DFT results

tetragonal TiRuAl in No. 107 by PBE => formation energy per atom -0.6 eV/atom
cubic ZrPtGe in No. 216 by PBEsol => formation energy per atom -1.0 eV/atom
rhombohedral ScYN$_{2}$ in No. 160 by LDA (remark: doubtful: it includes the strain energy of another functional's geometry) => formation energy per atom -1.9 eV/atom
Ti2Mo2CN in I-4m2 by PBEsol => formation energy per atom -0.7 eV/atom
tetragonal HfV$_{3}$N$_{4}$ in No. 123 by PBE => formation energy per atom -1.1 eV/atom
hexagonal NaSrAs in No. 189 by LDA (remark: doubtful: it includes the strain energy of another functional's geometry) => formation energy per atom -0.9 eV/atom
rhombohedral ZrTiGe$_{2}$ in No. 166 by PBEsol => formation energy per atom -0.7 eV/atom
tetragonal B$_{2}$NAs in No. 115 by PET-OMat-S (machine-learned potential) => formation energy per atom 0.1 eV/atom
tetragonal TiInN$_{2}$ in No. 123, (1,1) superlattice by PBEsol => formation energy per atom -0.5 eV/atom
tetragonal ZrTa$_{2}$C$_{3}$ in No. 139 by PBEsol => formation energy per atom -0.8 eV/atom
tetragonal RuIrGeTi in No. 99 by AM05 => formation energy per atom -0.5 eV/atom
hexagonal CaPd$_{5}$ in No. 191 by MACE-MPA-0 (machine-learned potential) => formation energy per atom -0.4 eV/atom
hexagonal TaAs (tantalum arsenide) in No. 187 by rev-vdW-DF2 => formation energy per atom -0.5 eV/atom
trigonal TiPtAl$_{2}$ in No. 156 by PET-MAD-S 1.6 (machine-learned potential) => formation energy per atom -0.4 eV/atom
rhombohedral Hf$_{2}$ZrB$_{6}$ in No. 166 by PET-OMAD-S (machine-learned potential) => formation energy per atom -1.1 eV/atom
rhombohedral Zr$_{3}$CN in No. 160 by PBEsol => formation energy per atom -1.2 eV/atom